DFT results

Formula	Space group	Functional	Remark	Heat of formation [eV atom⁻¹]
CeCuHf2N4	Cmcm	r²SCAN	doubtful: it includes the strain energy of another functional's geometry	-1.60
Ti₂Hf₃Se₇Te₃	P3m1, no. 156	HSE06+D3(BJ)	doubtful: it includes the strain energy of another functional's geometry	-1.24
CaSr₂B₆O₁₂	R3̄, no. 148	HSE06	-	-2.83
ZrAl₂CaO₆	R3, no. 146	RPA@r2SCAN	-	-3.42